crystal; symmetry; method; result
monoclinic Ce2SbS5Br; P21/c, monoclinic; r²SCAN; "separation of the two highest valence bands in the VBM spin channel 0.00 eV; splitting between the highest spin-up and highest spin-down valence states 1.13 eV"
orthorhombic Ra2DyCu2CoO7; Pmmm, orthorhombic; r²SCAN+U; separation of the two highest valence bands in the VBM spin channel 0.00 eV
rhombohedral Cm2H4Se; R-3m, rhombohedral; r²SCAN; separation of the two highest valence bands in the VBM spin channel 1.47 eV
monoclinic Cs3Ca2NpSe6; C2/m, monoclinic; r²SCAN+rVV10; separation of the two highest valence bands in the VBM spin channel 0.06 eV
monoclinic C2H6ClCuN7; P21/c, monoclinic; r²SCAN+rVV10; separation of the two highest valence bands in the VBM spin channel 0.00 eV
filled skutterudite CeOs4P12; -; r²SCAN; separation of the two highest valence bands in the VBM spin channel 0.15 eV
CsNaOs2O8; P-3m1; r²SCAN; separation of the two highest valence bands in the VBM spin channel 0.00 eV
orthorhombic CaMg14MnO16; Pmmm, orthorhombic; r²SCAN+U; separation of the two highest valence bands in the VBM spin channel 0.55 eV
orthorhombic RbSr2USe5; Immm, orthorhombic; r²SCAN+rVV10; separation of the two highest valence bands in the VBM spin channel 0.33 eV
OsTe2Cl12; P-1; r²SCAN+rVV10; separation of the two highest valence bands in the VBM spin channel 0.41 eV
monoclinic Np2ZrS6; C2/m, monoclinic; r²SCAN+rVV10; separation of the two highest valence bands in the VBM spin channel 0.00 eV
monoclinic K2Sc2NpS6; C2/m, monoclinic; r²SCAN+rVV10; separation of the two highest valence bands in the VBM spin channel 0.03 eV
trigonal YCr(PO4)2; P-3m1, trigonal; r²SCAN+U; separation of the two highest valence bands in the VBM spin channel 0.09 eV
LiGdO2; Pnma; r²SCAN; separation of the two highest valence bands in the VBM spin channel 0.00 eV
Sr2IrO5; Pnma; r²SCAN; separation of the two highest valence bands in the VBM spin channel 0.00 eV
monoclinic PuTeCl; P21/m, monoclinic; r²SCAN+rVV10; separation of the two highest valence bands in the VBM spin channel 0.08 eV